Computed values

aqueous [TaO(C7H4O3)(OH)2(H2O)]⁻ ion, distorted octahedral, singlet, ligand bound by 1 carboxyl O and 1 phenolic O; ligand, in any protonation state: salicylate
functional: B3LYP-D4/C-PCM with no outer waters
phenolic O–Ta bond distance: 2.034 Å
d(Ta–O_carboxyl): 2.083 Å
bond distance between tantalum and the oxo oxygen: 1.776 Å
shortest tantalum–hydroxide bond length: 1.973 Å
maximum Ta–OH bond distance: 1.980 Å
Ta–O(H2O) bond length: 2.467 Å